According to RPBE//r2SCAN+rVV10, the reaction O-H* + SiH(NMe2)3 → O-SiH(NMe2)2* + HNMe2 (first ligand exchange) on hydroxylated α-Al₂O₃(0001) surface (15.3 bridging OH nm⁻²) (A = 1.37 nm² per surface cell) (remark: r2SCAN+rVV10 missed its lab check on barriers; a more strongly bound state lies off this path) has an activation energy with respect to the adsorbed reactant of 2.13 eV and an energetic span δE, max(Ej − Ei) with state j after state i, desorption included of 2.51 eV.
According to CCSD(T)//ωB97X-D3(BJ), the gas-phase dissociative electron attachment e⁻ + BF(OH)2 → B(OH)2⁻ + F (remark: not checked against measurements) has a 0 K thermochemical threshold energy of 6.67 eV.
At the DD-r2SCAN level, O incorporated on the P sublattice (O_P) in zinc blende gallium monophosphide (space group No. 216) (N↑ − N↓ equivalent to 0 μB at q = +1 and 1 μB at q = 0) (remark: this level is far from its measurements; such values missed their lab check) shows a PL FWHM (0 K, electron capture, initial charge +1) of 0.14 eV and an emission FWHM at 0 K for hole capture in charge state 0 of 0.22 eV.
At the r2SCAN meta-GGA level, a Ga atom (bonded to 5 O; 3.75 Å from the defect) at an O vacancy (charge +2; the missing O was bonded to 1 In and 3 Ga; nearest metals In at 2.0 Å, Ga at 2.2 Å, Ga at 2.4 Å, Ga at 2.8 Å and Ga at 3.3 Å) in amorphous In-Ga oxide (In:Ga = 1:5) (remark: such values missed their lab check; a learned potential made the glass; includes a lasting rearrangement of the glass) shows a ⁷¹Ga C_Q of -21.7 MHz and a η (EFG) of 0.52.
According to HSE06 hybrid DFT, the H-vacancy pair (Hᵢ–V_Mg) in cubic magnesium monoxide (space group No. 225) (charge +1, spin 1, about Cs symmetry, nucleus: H with 1 O at 0.98 Å, part of the defect, 3.14 Å from the atom with the most spin) (remark: HSE06, which gave the structure, may spread the hole too far) has a ¹H Fermi contact coupling of 0.22 MHz, a ¹H anisotropic hyperfine constant b (A∥ = a + 2b) of 1.96 MHz and a spin density integrated over the atom's Voronoi cell of -0.004 electrons.
At the optB88-vdW//rev-vdW-DF2 level, the reaction Al(N(CH3)2)Cl2* → AlCl2* + N(CH3)2* on Al/Co-terminated CoAl(110) (remark: this method puts whole depositions too far uphill) shows a ΔE_rxn (species adsorbed separately) of 0.35 eV.
According to ωB97M-V//r2SCAN+rVV10, the InCl₃/m-HfO₂(1̄11) adsorption system, fluorinated surface with 18.3 fluorine atoms/nm² (adsorbed without dissociation, 0.76/nm²) (remark: not checked against measurements; partly dissociated, with a bond stretched by over 18%; counts from the monomer, though the vapour can be largely dimers; the surface is metastable, as it has a lower form; a bond of the surface opens) has an E_slab+ads − E_slab − E_ads,free of -1.23 eV.
At the PBE0-D3(BJ)/SMD//B3LYP-D4 with 12 explicit outer waters level, the aqueous deprotonation reaction [Co(C₂H₃O₂)(H₂O)₅]⁺ → [Co(C₂H₃O₂)(OH)(H₂O)₄] + H⁺ (ligand, in any protonation state: acetate) (remark: the same calculation in ωB97M-V/SMD missed its lab check; the method's mean absolute error on like measurements is 2.2 log units) shows an acid ionization constant (pK_a) at 25 °C of 6.6.
According to r2SCAN+rVV10, WCl₅ on a distorted clean cubic TaN(100) surface (adsorbed without dissociation, 0.65/nm²) (remark: this method missed its lab check; the program warned about an electronic state; the thin slab distorts; the surface is metastable, as it has a lower form) has an E_slab+ads − E_slab − E_ads,free of -7.23 eV.
At the HSE06 + Boltzmann transport with a constant mean free path level, YMgAg (space group P-62m) (r2SCAN structure) (remark: not checked against measurements) shows a Δρ⊥/ρ0 (orbital, averaged over three axes, Bλ = 100 T·nm) of 2.0 %, a Δρ⊥/ρ0 (orbital, averaged over three axes, Bλ = 1000 T·nm) of 43 %, an ordinary (orbital) longitudinal magnetoresistance averaged over three axes at a field–mean-free-path product of 100 T nm of 1.1 % and an ordinary (orbital) longitudinal magnetoresistance averaged over three axes at a field–mean-free-path product of 1000 T nm of 18 %.
According to LAK on r2SCAN geometries, an O atom (bonded to 2 In and 2 Zn; 3.52 Å from the defect) at an O vacancy holding one H (charge +1; as H on metal; the missing O was bonded to 2 In, 1 Ga and 1 Zn; nearest metals Ga at 1.7 Å, In at 2.4 Å, Zn at 2.6 Å, In at 2.8 Å and Zn at 3.2 Å) in a-InGaZnO₄ (remark: such values missed their lab check; a learned potential made the glass) has a nuclear quadrupole coupling constant C_Q of ¹⁷O of -3.02 MHz.
At the HSE06 hybrid DFT level, yttrium-substituted ZrO₂ in the ferroelectric o-phase (Pca21) with a cation doping level of 6.25%, a compensating vacancy concentration of 1.56% of O sites and sequential dopant filling of adjacent (001) cation layers (fully relaxed (zero stress), Zr₃₀Y₂O₆₃ supercell, single ferroelectric domain, Voigt axes 1 ∥ long lattice vector and 3 ∥ P counted from fluorite) (remark: not checked against measurements) shows a C44 of 76 GPa, a C55 of 66 GPa and a C66 of 100 GPa.
At the HSE06 on r2SCAN+rVV10 geometries level, N substituting for O at the 180° domain wall on (110) in ferroelectric orthorhombic (Pca2_1) Hf₀.₅Zr₀.₅O₂ (with the tetragonal pattern reversed and the polar layers in register, cations ordered in planes that alternate along c, charge -1, defect at (0.25, 0.25, 0.25) of the non-polar parent's cell, 4-fold O site, one defect per 74 Å² of wall) (remark: not checked against measurements; uncorrected for its images' field, which can attract the wall) shows a binding energy of the defect to the domain wall, positive for attraction of -0.013 eV and an abs(E_domain 1 − E_domain 2) of the defect of 0.026 eV.
At the r2SCAN+rVV10 level, Ba-doped orthorhombic Pbcn HfO₂ with 3.12% of cation sites doped and charge-compensating O vacancies on 1.56% of O sites (0% biaxial strain relative to the polar phase's (001) plane, lowest-energy orientation for this phase, one Hf₃₁BaO₆₃ SQS cell) (remark: not checked against measurements) shows an energy relative to the polar o-phase (Pca2_1) film of 85.8 meV per formula unit.
At the harmonic transition-state theory on optB88-vdW//rev-vdW-DF2 level, the reaction Al(CH3)(Cp)* → Al(Cp)* + CH3* on Al-terminated γ-TiAl(110) (remark: the same calculation in rev-vdW-DF2 missed its lab check on barriers) shows a log10(kf/s⁻¹) at 200 °C of 12.2, a log10(kf/s⁻¹) at 300 °C of 12.2, a log10(kf/s⁻¹) at 400 °C of 12.3 and a 300 °C reverse rate constant per site at unit coverages, log10(k/s⁻¹) of 11.2.
According to rev-vdW-DF2//r2SCAN+rVV10, PCl₃ adsorbed on OH-terminated amorphous SiO₂ (4.1 OH nm⁻²) (adsorbed without dissociation, 0.69/nm²) (remark: the same calculation in r2SCAN+rVV10 missed its lab check; one small patch, and a learned potential made the glass; the surface is metastable, as it has a lower form) has an E_slab+ads − E_slab − E_ads,free of -0.58 eV.
At the PBEsol on r2SCAN geometries level, the I2 stacking fault on (0001) in GaN (space group P63mc) (in a short supercell) (remark: the same calculation in r2SCAN missed its lab check on alloys) shows a fault energy per unit area of 42.5 mJ/m².
At the PBEsol on HSE06 geometries level, the vacancy-Al pair (V_Zn–Al_Zn) in wurtzite zinc monoxide (space group No. 186) (defect charge 0, electron spin 1/2, point symmetry ~C1) shows a sum of Al atomic spin populations of 0.00 electrons, a sum of O atomic spin populations of 0.87 electrons and a sum of Zn atomic spin populations of 0.13 electrons.
According to r2SCAN meta-GGA, the Si monovacancy on the Si termination of CuAl₂-type Ta₂Si(211) (topmost atoms moved to the most favorable positions found, as-cut periodicity retained) (remark: not checked against measurements; this form of the face wouldn't be stable in equilibrium) has a Vineyard attempt frequency along [1̄11] of 15 THz and a size of the imaginary frequency along the reaction coordinate at the transition state, migration along [1̄11] of 3.9 THz.
At the r2SCAN meta-GGA level, Mg substituting for Os at the I2 intrinsic stacking fault on (0001) in hexagonal osmium (space group No. 194) shows a magnesium Bader net charge at the nearest site to the fault plane of 1.62 e, a nearest-neighbor distance of Mg on the site nearest the fault plane of 2.765 Å, a magnesium Bader net charge away from the fault (bulk-like site) of 1.62 e, a nearest-neighbor distance of Mg far from the fault of 2.719 Å and a ΔV_rel at a site remote from the fault plane of 1.7 Å^3.
At the r2SCAN-D4//ωB97X-D3(BJ) level, gaseous CuCl(NCMe) (name: (acetonitrile)chlorocopper) (remark: not checked against measurements; the double hybrid and the other functionals disagree) shows an ionization energy without geometry relaxation of 8.58 eV and an adiabatic ionisation energy of 8.55 eV.
At the DFT (PBEsol) level, wurtzite AlN co-doped with In (8.33% of cation sites) and La (8.33% of cation sites) (zero pressure, one Al₄₀In₄La₄N₄₈ SQS) (remark: the same calculation in r2SCAN+rVV10 missed its lab check) shows a high-frequency dielectric constant perpendicular to the c axis of 5.36 and a high-frequency dielectric constant parallel to the c axis of 5.51.
At the r2SCAN+rVV10 level, Sr₄Ti₃O₁₀ (Ruddlesden-Popper) ((001) film at +1% biaxial strain, space group Fmm2) (remark: not checked against measurements) shows an average Sr–ligand bond length of 2.713 Å, a shortest Sr–ligand distance of 2.467 Å, an effective coordination number of Sr of 10.2, a maximum displacement d_max of Sr from its ideal site of 0.05 Å, an average Ti–ligand bond length of 1.957 Å and a shortest Ti–ligand distance of 1.913 Å.
At the r2SCAN+rVV10 level, substitutional CH on the Se site in a freestanding 2H-WSe₂ monolayer (remark: depends on the cell's size; a lower bound, as the guest's own compounds aren't counted; not checked against measurements) shows an E_f (q = 0), W-rich, μ_C from graphite and μ_H from H₂ gas of 1.24 eV and an E_f (q = 0), Se-rich, μ_C from graphite and μ_H from H₂ gas of 2.05 eV.
According to rev-vdW-DF2, the reaction PF2* → PF* + F* on Si-terminated CoSi2(111) (remark: not checked against measurements) has a ΔE_rxn (species adsorbed separately) of -0.65 eV.
According to r2SCAN+rVV10, the etch reaction LaCl3(s) + 2 CH4(g) → LaCl(CH3)2(g) + 2 HCl(g) of solid LaCl₃ (space group P63/m) has a total reaction energy per atom removed of 9.07 eV.
According to RPBE on r2SCAN geometries, a recoiling Si atom in SiGe (space group F-43m) (bonded to 4 Ge, 144-atom cell at 0 K, kicked along [-1 -0.72 0.65], 11° from pointing at a bonded neighbour, on a line that passes 0.5 Å from the Ge atom 2.4 Å ahead, one trajectory after a recoil of 20.6 eV) (remark: not checked against measurements) has a stored energy of the relaxed damage of 5.56 eV.
At the ωB97M-V/C-PCM//B3LYP-D4 level, the aqueous cleavage of the Si-Cl bond of Si(OSiH3)(OH)2-Cl (a cluster model of SiO2 with leftover Cl) by water (3 further explicit waters, in pure water, direct path with no adduct) (remark: this method missed its lab check; the change with temperature is unreliable) shows a decadic logarithm of the Eyring–Polanyi rate per bond in s⁻¹ at 80 °C in neat water of 5.5 and a decadic logarithm of the Eyring–Polanyi rate per bond in s⁻¹ at 160 °C in neat water of 5.5.
At the transition-state theory on rev-vdW-DF2//r2SCAN+rVV10 level, the reaction MoCl5 → MoCl4* + Cl* at a full inhibitor layer of butanethiol (bound by BuSH + OH* → C4H9S* + H2O; 2.7 per nm²), less one molecule per cell, on non-crystalline TiO₂ with 4.1 surface OH groups per square nanometer (cell footprint 1.46 nm², gas pressure set to 10 Pa) (remark: not checked against measurements; from a constrained structure, not a true saddle; one patch of a glass that a learned potential made; the top may be a constrained point on the way into the layer; with estimated vibrations) shows a base-10 logarithm of the unimolecular rate constant from the adsorbed state in s⁻¹ at 400 °C of 3.1.
At the harmonic transition-state theory on r2SCAN+rVV10//rev-vdW-DF2 level, the reaction O2* → 2 O* on Ru(0001) precovered with 2.0 tmm per nm² (1.02 nm² cell, tmm: trimethylenemethane) (remark: the same calculation in rev-vdW-DF2 missed its lab check on clean surfaces' barriers; an adsorbed state may be short-lived; it may split as it lands; no saddle, as the path falls straight to the products) shows a log10(kf/s⁻¹) at 200 °C of 13.0, a log10(kf/s⁻¹) at 300 °C of 13.1 and a log10(kf/s⁻¹) at 400 °C of 13.0.
At the r2SCAN+rVV10 level, a C atom (bonded to 2 H, C and Sb; one of 3 alike) of gaseous triethylantimony (SbEt3) (single molecule in vacuum) shows a d_C-H of 1.09 Å, an interatomic distance between bonded C atoms of 1.52 Å and a d_C-Sb of 2.18 Å.
According to r2SCAN+rVV10, the etch step (*N)2(*NH)Si(NH2) + HF(g) + HF(g) → (*N)(*NH)SiF(NH2) + *NH + HF(g) (HF breaking the Si-N back bond (to *N), with a second HF as the proton's relay) on amorphous Si3N4 with 4.3 NH2 and 4.3 NH per nm² (at the Si that starts bonded to N at 1.71, N at 1.71, N at 1.81 and N at 1.85 Å, whose 1.81 Å bond breaks, 1.16 nm² cell) (remark: not checked against measurements; one patch of a glass that a learned potential made; one site of one small amorphous model; the surface is metastable, as it has a lower form) has a rxn energy (sep. reactants → sep. products, best site found) of -2.32 eV.